First-principles data

Q: What does PBE give for the Ge_Ga defect in GaAs (on 1 of 16 sublattice sites) (remark: doubtful)?
A: The substitution energy is 1.22 eV.

Task: estimate the rSCAN result for Zn substituting for Ni (site 2 of 2) in CoNi3Si8 (space group C2/m) (1 in 9) (remark: doubtful: it includes the strain energy of another functional's geometry).
Answer: substitution energy 3.43 eV

Q: What does PET-OMat-S (machine-learned potential) give for the S_Br defect in a sheet of CuCa2O2Br2 (on 1 of 8 sublattice sites)?
A: The substitution energy is 1.85 eV.

Q: What does PBE give for the Mn_Cd defect (next to 4 S) in orthorhombic ordered CdS0.75Se0.25 (space group Pmm2) (on 1 of 16 sublattice sites)?
A: The substitution energy is 0.21 eV.

Q: What does PW91 give for the Sc_Ba defect in tetragonal SnZrBa2O6 (space group P4/mmm) (on 1 of 6 sublattice sites) (remark: doubtful: it includes the strain energy of another functional's geometry)?
A: The substitution energy is 1.38 eV.

Task: estimate the PBE result for the Cr_W defect in hexagonal ordered W0.5Mo0.5Se2 (space group P-6m2) (+2.4% (0001) epitaxial strain, dopant fraction 1/4) (remark: doubtful: it includes the strain energy of another functional's geometry).
Answer: substitution energy 0.47 eV

Task: estimate the LDA result for the Bi_Te defect in monoclinic Ge4S2SeTe (space group Pm) (on 1 of 4 sublattice sites) (remark: doubtful: it includes the strain energy of another functional's geometry).
Answer: substitution energy 1.07 eV

Q: What does r2SCAN give for the Nb_Ti defect in trigonal SnTiSe4 (space group P-3m1) (+1% (0001) epitaxial strain, dopant fraction 1/4) (remark: doubtful: it includes the strain energy of another functional's geometry)?
A: The substitution energy is 1.11 eV.

Q: What does PBEsol give for the Sb_P defect (site 8 of 8) in monoclinic ordered In0.375Al0.625P (space group Cm) (on 1 of 16 sublattice sites)?
A: The substitution energy is 1.10 eV.

Task: estimate the PBE result for the Ge_In defect in trigonal Al3GaIn2N6 (space group P31m) (on 1 of 6 sublattice sites).
Answer: substitution energy 0.35 eV

Task: estimate the PBEsol result for the Zn_Cd defect (next to 1 S and 3 Se) in trigonal ordered CdS0.5Se0.5 (space group P3m1) (on 1 of 16 sublattice sites).
Answer: substitution energy -0.25 eV

Q: What does PBE+D4 give for Ga substituting for Zn (next to 4 S) in CdZnSSe (space group R3m) (1 in 8) (remark: doubtful: it includes the strain energy of another functional's geometry)?
A: The substitution energy is 1.05 eV.